DFT results

Calculations on Ba2Al7Si [#115] with PET-OMat-S (machine-learned potential) yield a polycrystalline shear modulus in the Voigt-Reuss-Hill approximation of 25.55 GPa, an aggregate Young's modulus Y (VRH) of 65.87 GPa, an elastic stiffness c11 of 76.68 GPa, an elastic stiffness c12 of 33.08 GPa, an elastic stiffness c13 of 42.30 GPa and an elastic stiffness c33 of 81.22 GPa. With MACE-MPA-0 (machine-learned potential), we obtain for In3YSb2Se6 [#8] a polycrystalline shear modulus in the Voigt-Reuss-Hill approximation of 12.89 GPa, an aggregate Young's modulus Y (VRH) of 33.35 GPa, a ν_VRH of 0.294, a polycrystalline longitudinal sound velocity of 2.868 km/s, a transverse elastic wave velocity in the polycrystal of 1.550 km/s and an elastic Debye temperature θD of 166.3 K. With PET-MAD-S 1.6 (machine-learned potential), we obtain for Mg3Cu2 [#164] a polycrystalline shear modulus in the Voigt-Reuss-Hill approximation of 23.88 GPa, an aggregate Young's modulus Y (VRH) of 62.91 GPa, an elastic stiffness c11 of 82.30 GPa, an elastic stiffness c12 of 52.87 GPa, an elastic stiffness c13 of 34.09 GPa and an elastic stiffness c33 of 110.6 GPa. Calculations on V6C3N2 [#12] with PET-OMAD-S (machine-learned potential) yield a polycrystalline shear modulus in the Voigt-Reuss-Hill approximation of 143.7 GPa, an aggregate Young's modulus Y (VRH) of 363.1 GPa, a ν_VRH of 0.263, a polycrystalline longitudinal sound velocity of 8.640 km/s, a transverse elastic wave velocity in the polycrystal of 4.897 km/s and an elastic Debye temperature θD of 770.5 K. Calculations on K5AgO2Te [P4/mmm] with MACE-MPA-0 (machine-learned potential) yield a polycrystalline shear modulus in the Voigt-Reuss-Hill approximation of 10.90 GPa, an aggregate Young's modulus Y (VRH) of 28.23 GPa, an elastic stiffness c11 of 41.41 GPa, an elastic stiffness c12 of 7.83 GPa, an elastic stiffness c13 of 15.18 GPa and an elastic stiffness c33 of 50.93 GPa. With MACE-MPA-0 (machine-learned potential), we obtain for Ru3Ni3Ge2Si [P-62m] a polycrystalline shear modulus in the Voigt-Reuss-Hill approximation of 78.52 GPa, an aggregate Young's modulus Y (VRH) of 208.8 GPa, an elastic stiffness c11 of 302.3 GPa, an elastic stiffness c12 of 122.7 GPa, an elastic stiffness c13 of 183.5 GPa and an elastic stiffness c33 of 252.2 GPa. Calculations on TiRuRhSn [F-43m] with PET-MAD-S 1.6 (machine-learned potential) (remark: doubtful: the cell is unstable against strain in DFT) yield a polycrystalline shear modulus in the Voigt-Reuss-Hill approximation of 44.09 GPa, an aggregate Young's modulus Y (VRH) of 122.5 GPa, an elastic stiffness c11 of 204.9 GPa, an elastic stiffness c12 of 174.1 GPa, an elastic stiffness c44 of 86.10 GPa and a ν_VRH of 0.389. Calculations on WAgNi4 [#216] with SevenNet-0 (machine-learned potential) yield a polycrystalline shear modulus in the Voigt-Reuss-Hill approximation of 54.75 GPa, an aggregate Young's modulus Y (VRH) of 151.3 GPa, an elastic stiffness c11 of 257.7 GPa, an elastic stiffness c12 of 191.9 GPa, an elastic stiffness c44 of 77.07 GPa and a ν_VRH of 0.382. With DFT-PBEsol, we obtain for Sc3In3Al2N8 [#10] a polycrystalline shear modulus in the Voigt-Reuss-Hill approximation of 123.3 GPa, an aggregate Young's modulus Y (VRH) of 308.7 GPa, a highest Gamma-point phonon wavenumber of the calculated cell of 654.6 cm^-1, a ν_VRH of 0.251, a polycrystalline longitudinal sound velocity of 7.817 km/s and a transverse elastic wave velocity in the polycrystal of 4.505 km/s. Calculations on CsK2In2I5 [C2/m] with PET-MAD-S 1.6 (machine-learned potential) yield a polycrystalline shear modulus in the Voigt-Reuss-Hill approximation of 5.27 GPa, an aggregate Young's modulus Y (VRH) of 13.56 GPa, a highest Gamma-point phonon wavenumber of the calculated cell of 113.5 cm^-1, an energy relative to the composition-weighted average of Cs3In2I5 and K3In2I5 in their C2/m forms of 3.312 meV/atom, a ν_VRH of 0.287 and a polycrystalline longitudinal sound velocity of 2.138 km/s. Calculations on Mg4HfSiO8 [#216] with DFT-PBEsol yield a polycrystalline shear modulus in the Voigt-Reuss-Hill approximation of 70.87 GPa, an aggregate Young's modulus Y (VRH) of 184.7 GPa, an elastic stiffness c11 of 235.2 GPa, an elastic stiffness c12 of 116.7 GPa and an elastic stiffness c44 of 79.87 GPa. Calculations on Cd4ZnS5 [#160] with SevenNet-l3i5+D3(BJ) (machine-learned potential) yield a polycrystalline shear modulus in the Voigt-Reuss-Hill approximation of 14.15 GPa, an aggregate Young's modulus Y (VRH) of 39.43 GPa, an elastic stiffness c11 of 82.83 GPa, an elastic stiffness c12 of 50.45 GPa, an elastic stiffness c13 of 47.38 GPa and an elastic stiffness c33 of 101.8 GPa. With PET-OMat-S (machine-learned potential), we obtain for Gd2Mn2Si5Ge [#38] a polycrystalline shear modulus in the Voigt-Reuss-Hill approximation of 52.44 GPa, an aggregate Young's modulus Y (VRH) of 135.2 GPa, a ν_VRH of 0.289, a polycrystalline longitudinal sound velocity of 5.315 km/s, a transverse elastic wave velocity in the polycrystal of 2.893 km/s and an elastic Debye temperature θD of 374.5 K. With DFT-PBEsol, we obtain for InGaAlN3 [Cm] a polycrystalline shear modulus in the Voigt-Reuss-Hill approximation of 88.19 GPa, an aggregate Young's modulus Y (VRH) of 226.2 GPa, a ν_VRH of 0.282, an empirically predicted hardness HV of 13.32 GPa and a polycrystalline longitudinal sound velocity of 7.124 km/s. Calculations on Sr2AlO4 [#139] with DFT-HSE06 yield a polycrystalline shear modulus in the Voigt-Reuss-Hill approximation of 61.93 GPa, an aggregate Young's modulus Y (VRH) of 158.3 GPa, an elastic stiffness c11 of 181.7 GPa, an elastic stiffness c12 of 82.06 GPa, an elastic stiffness c13 of 81.28 GPa and an elastic stiffness c33 of 223.8 GPa. Calculations on BaAl4 [I4/mmm] with PET-OMAD-S (machine-learned potential) yield a polycrystalline shear modulus in the Voigt-Reuss-Hill approximation of 25.75 GPa, an aggregate Young's modulus Y (VRH) of 65.93 GPa, an elastic stiffness c11 of 78.37 GPa, an elastic stiffness c12 of 33.26 GPa, an elastic stiffness c13 of 33.45 GPa and an elastic stiffness c33 of 94.47 GPa. Calculations on Ag2ZnSiSe3S [#1] with DFT-PBEsol yield a polycrystalline shear modulus in the Voigt-Reuss-Hill approximation of 18.25 GPa, an aggregate Young's modulus Y (VRH) of 48.59 GPa, a highest Gamma-point phonon wavenumber of the calculated cell of 454.6 cm^-1, an energy relative to the composition-weighted average of Ag2ZnSiSe4 and Ag2ZnSiS4 in their I-4 forms of 2.290 meV/atom, a ν_VRH of 0.331 and a polycrystalline longitudinal sound velocity of 3.673 km/s. Calculations on W4Ru [#87] with PET-OMAD-S (machine-learned potential) yield a polycrystalline shear modulus in the Voigt-Reuss-Hill approximation of 106.3 GPa, an aggregate Young's modulus Y (VRH) of 285.4 GPa, an elastic stiffness c11 of 436.0 GPa, an elastic stiffness c12 of 213.1 GPa, an elastic stiffness c13 of 248.7 GPa and an elastic stiffness c33 of 415.7 GPa. With SevenNet-0 (machine-learned potential), we obtain for LiSr2CuO4 [P4/mmm] a polycrystalline shear modulus in the Voigt-Reuss-Hill approximation of 44.98 GPa, an aggregate Young's modulus Y (VRH) of 115.1 GPa, an elastic stiffness c11 of 203.4 GPa, an elastic stiffness c12 of 52.01 GPa, an elastic stiffness c13 of 33.42 GPa and an elastic stiffness c33 of 151.2 GPa. Calculations on Ca2CdO3 [#164] with DFT-PBEsol yield a polycrystalline shear modulus in the Voigt-Reuss-Hill approximation of 63.00 GPa, an aggregate Young's modulus Y (VRH) of 161.7 GPa, an elastic stiffness c11 of 217.7 GPa, an elastic stiffness c12 of 82.04 GPa and an elastic stiffness c13 of 79.34 GPa. With PET-OMat-S (machine-learned potential), we obtain for TiAg2 [#129] a polycrystalline shear modulus in the Voigt-Reuss-Hill approximation of 29.98 GPa, an aggregate Young's modulus Y (VRH) of 81.19 GPa, an elastic stiffness c11 of 152.4 GPa, an elastic stiffness c12 of 40.12 GPa, an elastic stiffness c13 of 86.48 GPa and an elastic stiffness c33 of 104.4 GPa. Calculations on In2GaAuO6 [P-1] with MACE-MPA-0 (machine-learned potential) yield a polycrystalline shear modulus in the Voigt-Reuss-Hill approximation of 55.90 GPa, an aggregate Young's modulus Y (VRH) of 148.3 GPa, a ν_VRH of 0.326, a polycrystalline longitudinal sound velocity of 5.160 km/s, a transverse elastic wave velocity in the polycrystal of 2.619 km/s and an elastic Debye temperature θD of 381.0 K. Calculations on Co2Al3 [#164] with MACE-MPA-0 (machine-learned potential) yield a polycrystalline shear modulus in the Voigt-Reuss-Hill approximation of 77.71 GPa, an aggregate Young's modulus Y (VRH) of 195.8 GPa, an elastic stiffness c11 of 226.1 GPa, an elastic stiffness c12 of 87.75 GPa, an elastic stiffness c13 of 77.52 GPa and an elastic stiffness c33 of 290.1 GPa. Calculations on Ru3Co2Al5 [#10] with MACE-MPA-0 (machine-learned potential) yield a polycrystalline shear modulus in the Voigt-Reuss-Hill approximation of 118.1 GPa, an aggregate Young's modulus Y (VRH) of 292.4 GPa, a ν_VRH of 0.238, a polycrystalline longitudinal sound velocity of 6.927 km/s, a transverse elastic wave velocity in the polycrystal of 4.061 km/s and an elastic Debye temperature θD of 571.6 K. Calculations on Sr2SF2 [#164] with DFT-PBEsol yield a polycrystalline shear modulus in the Voigt-Reuss-Hill approximation of 33.76 GPa, an aggregate Young's modulus Y (VRH) of 85.74 GPa, an elastic stiffness c11 of 99.55 GPa, an elastic stiffness c12 of 37.81 GPa and an elastic stiffness c13 of 43.88 GPa. Calculations on BaSn2N2 [#166] with SevenNet-l3i5+D3(BJ) (machine-learned potential) yield a polycrystalline shear modulus in the Voigt-Reuss-Hill approximation of 16.83 GPa, an aggregate Young's modulus Y (VRH) of 46.62 GPa, an elastic stiffness c11 of 105.9 GPa, an elastic stiffness c12 of 43.01 GPa, an elastic stiffness c13 of 44.93 GPa and an elastic stiffness c33 of 132.3 GPa. With PET-OMat-S (machine-learned potential), we obtain for Nb6CuAg3 [#38] a polycrystalline shear modulus in the Voigt-Reuss-Hill approximation of 49.34 GPa, an aggregate Young's modulus Y (VRH) of 132.8 GPa, a highest Gamma-point phonon wavenumber of the calculated cell of 234.1 cm^-1, an energy relative to the composition-weighted average of Nb3Cu2 and Nb3Ag2 in their I4/mmm forms of 15.20 meV/atom, a ν_VRH of 0.345 and a polycrystalline longitudinal sound velocity of 4.841 km/s. With PET-OMAD-S (machine-learned potential), we obtain for HgPb2I4 [#12] a polycrystalline shear modulus in the Voigt-Reuss-Hill approximation of 2.83 GPa, an aggregate Young's modulus Y (VRH) of 7.27 GPa, a ν_VRH of 0.285, a polycrystalline longitudinal sound velocity of 1.287 km/s, a transverse elastic wave velocity in the polycrystal of 0.706 km/s and an elastic Debye temperature θD of 64.95 K. With MACE-MPA-0 (machine-learned potential), we obtain for NbAu5 [#65] (remark: doubtful: it relaxed to a cell whose proportions differ from the given one's by over 8%) a polycrystalline shear modulus in the Voigt-Reuss-Hill approximation of 29.14 GPa, an aggregate Young's modulus Y (VRH) of 81.90 GPa, a ν_VRH of 0.405, a polycrystalline longitudinal sound velocity of 3.330 km/s, a transverse elastic wave velocity in the polycrystal of 1.330 km/s and an elastic Debye temperature θD of 170.8 K. With SevenNet-0+D3(BJ) (machine-learned potential), we obtain for Bi3AsO4F4 [#1] a polycrystalline shear modulus in the Voigt-Reuss-Hill approximation of 13.90 GPa, an aggregate Young's modulus Y (VRH) of 35.31 GPa and a ν_VRH of 0.270. With PET-OMAD-S (machine-learned potential), we obtain for ZrIn2Ga [#123] a polycrystalline shear modulus in the Voigt-Reuss-Hill approximation of 41.21 GPa, an aggregate Young's modulus Y (VRH) of 107.4 GPa, an elastic stiffness c11 of 148.0 GPa, an elastic stiffness c12 of 54.83 GPa, an elastic stiffness c13 of 73.47 GPa and an elastic stiffness c33 of 121.4 GPa. Calculations on Mg3GeTe4 [#121] with SevenNet-0 (machine-learned potential) yield a polycrystalline shear modulus in the Voigt-Reuss-Hill approximation of 8.07 GPa, an aggregate Young's modulus Y (VRH) of 22.61 GPa, an elastic stiffness c11 of 47.02 GPa, an elastic stiffness c12 of 32.96 GPa, an elastic stiffness c13 of 33.33 GPa and an elastic stiffness c33 of 47.49 GPa.